DFT results

Within RPBE, the (100) surface of monoclinic InGaO3 in C2/m (12.7 Å film) is found to have a theoretical minimum vertical band gap of 2.018 eV. Experimentally, bulk InGaO3 (β-Ga2O3 type, C2/m) has a band gap of 3.3 eV (approximate).
Within PBE+D3, K2Pb2Si2O7 in P-3 is found to have a theoretical minimum vertical band gap of 3.200 eV.
Within PBEsol, the (010) face of monoclinic AgBi₂S₃Br in P2₁/m (d_slab = 6.0 Å) is found to have a mean nearest-neighbour distance of 2.546 Å, a slab thickness between the outermost nuclei of 7.245 Å and a minimum distance between any two atoms of 2.355 Å.
Within PBE, the (110) face of orthorhombic ordered Si₀.₅Ge₀.₅O₂ in C222₁ (d_slab = 15.0 Å) is found to have a theoretical energy band gap of 3.99 eV.
Neutral Vac_In (site 2 of 5) in trigonal In₅AlN₆ (indium aluminum nitride) in P3m1 (36-atom cell, chemical potentials of the pure elements) was studied in PET-OMat-S+D3(BJ) (machine-learned potential), where its formation energy E_f equals 6.34 eV.
Ge2SeTe in Cm was studied in GLLB-SC (remark: doubtful), where its electron effective mass equals 0.22 m_0.
Within LDA, neutral Al_P in trigonal GaAl₂PAs₂ in P3m1 (24-atom cell, chemical potentials of the pure elements) (remark: doubtful: it includes the strain energy of another functional's geometry) is found to have a formation energy E_f of 3.73 eV.
Within PBE+D3, a neutral H vacancy in Sr2H2ClBr in P4mm (24-atom cell, from the pure elements) (remark: doubtful: it includes the strain energy of another functional's geometry) is found to have a formation energy E_f of 1.43 eV.
Within GFN1-xTB (tight binding), a two-dimensional crystal of MoW₂SeS₅ (remark: doubtful: the cell and its end members may not have kept one structure) is found to have a mixing energy relative to isostructural Mo₃SeS₅ and W₃SeS₅ sheets of -1.812 meV/atom.
Within LDA, a sheet of SnO in Pmn21 (3 layers) is found to have an ionization potential of 5.23 eV. When SnO (P4/nmm) is measured, the ionisation energy is 4.65 eV (film, p-type, measured in air, photoelectron spectroscopy in air).
monoclinic ordered Ge₀.₉Si₀.₁ in Cm was studied in HSE06, where its theoretical width of the largest electronic gap close to E_F equals 1.015 eV and its theoretical HOMO-LUMO energy gap ΔE_HL equals 1.015 eV.
Nb_Ta (site 1 of 2) in monoclinic LaYTa₂O₈ (lanthanum yttrium tantalum oxide) in P2 (1-in-4 replacement) was studied in PBEsol, where its energy of substitution equals 0.44 eV.
Within vdW-DF-cx, the (100) surface of TaPO5 in P4/nmm (16.2 Å film) is found to have an electron affinity χ of 4.95 eV.
Hf_Ti in cubic Ti-Mo compound TiMo in Pm3̄m (1-in-16 replacement) was studied in r²SCAN, where its electronic DOS in a window of about ±0.4 eV centered on the Fermi energy equals 1.471 states/eV per atom.
The (100) face of polar orthorhombic hafnium oxide in Pca2₁ (d_slab = 10.4 Å) was studied in WC (remark: doubtful: it includes the strain energy of another functional's geometry), where its surface energy equals 1.67 J/m^2.
The (010) surface of MgCdZnO3 in Cm (8.3 Å film) was studied in MACE-MPA-0 (machine-learned potential), where its surface energy equals 0.93 J/m^2.
The (100) surface of TiNbGe2Si2 in C2 (4.3 Å film) was studied in PBE, where its work function φ equals 4.23 eV.
Cu6Br2FI3 in P31m was studied in GFN1-xTB (tight binding), where its electron effective mass equals 0.33 m_0.
The (112̄0) face of trigonal TiSi₃C₄ in P3m1 (d_slab = 7.8 Å) was studied in PBE, where its theoretical minimum vertical band gap equals 0.795 eV.
Zn substituting for In in InAl3Ga2N6 in Cm (1 in 4) was studied in PBEsol, where its cell length a equals 16.65 Å, its b-axis lattice constant equals 3.163 Å, its c equals 5.185 Å, its average bond length at the dopant site (4 nearest neighbors) equals 2.009 Å and its relative change in volume per atom equals -1.259 %.
The (100) face of orthorhombic VNbO₄ (vanadium niobium oxide) in Imm2 (d_slab = 4.0 Å) was studied in optB88-vdW, where its maximum local spin moment equals 1.638 μ_B.
Within r²SCAN, orthorhombic PdPt₃S₄ (palladium platinum sulfide) in Fmmm is found to have a B_0 of 135 GPa.
Within PBE, PtPdCo2Si3Ge in Pm is found to have an atomic volume of 13.8 Å³/atom.
hexagonal TaMoSe₂Te₂ in P6̄m2 was studied in vdW-DF-C09 (remark: doubtful), where its electronic DOS in a window of about ±0.4 eV centered on the Fermi energy equals 0.523 states/eV per atom.
Sr_Ba in double perovskite Ba₂LiOsO₆ (12.5% Sr doping) was studied in PBEsol, where its total spin magnetic moment of the cell equals 0.000 μ_B and its maximum local spin moment equals 0.000 μ_B.
Within r²SCAN+D4, monoclinic Na₂AgAl₃O₆ (sodium silver aluminum oxide) in C2/m is found to have an enthalpy of formation of -2.55 eV/atom.
A two-dimensional crystal of rhombohedral MnNiTe₂ (manganese nickel telluride) in R3m (3-layer slab) was studied in rev-vdW-DF2, where its mean nearest-neighbour distance equals 2.560 Å, its thickness t measured between outermost atomic centres equals 17.59 Å and its mean interlayer d-spacing equals 6.892 Å.
trigonal Mg₃ZnCd₂Te₆ (magnesium zinc cadmium telluride) in P31m was studied in PET-OMat-S (machine-learned potential), where its B_0 equals 35 GPa.
Within SCAN, NaAlSi in P4/nmm (remark: doubtful: the average over energy may be far from the value at the Fermi level itself, and can even change the other way) is found to have an electronic DOS in a window of about ±0.4 eV centered on the Fermi energy of 0.112 states/eV per atom.
Within PBE, the (110) face of tetragonal Ru-Rh-Co compound RuRhCo₂ in P4/mmm (d_slab = 5.6 Å) is found to have a total magnetic moment per atom of 0.93 Bohr magnetons per atom.
Bi_Si (next to 5 Si, 1 Ta and 4 W) in orthorhombic TaW₃Si₈ (tantalum tungsten silicide) in Fmmm (1-in-16 replacement) was studied in PBE, where its cell length a equals 6.575 Å, its b-axis lattice constant equals 6.568 Å, its c equals 16.11 Å, its average bond length at the dopant site (10 nearest neighbors) equals 2.785 Å and its relative change in volume per atom equals 4.115 %.
The (010) surface of LiC in Immm (12.1 Å film) was studied in PBEsol+D3 (remark: doubtful: it includes the strain energy of another functional's geometry), where its surface energy equals 1.17 J/m^2.